Simulation summary

WAlN3 in Ama2 by r2SCAN (remark: doubtful: two programs disagree under PBEsol) -> lattice constant b 15.19 Å
GeTiO4 in Cc, (100)-plane biaxial strain: -2% by r2SCAN (remark: doubtful) -> lattice constant b 9.292 Å, lattice constant c 8.956 Å